Calculated properties

At the SevenNet-l3i5 (machine-learned potential) level, CsPbCl3 (R3m) (remark: without LO-TO splitting) shows an ω_max(Γ) of 115 1/cm. According to PBEsol+D3(BJ), Bi2Te2S (R-3m) (+1.2% biaxial strain in the (0001) plane) (remark: without LO-TO splitting) has an ω_max(Γ) of 195 1/cm.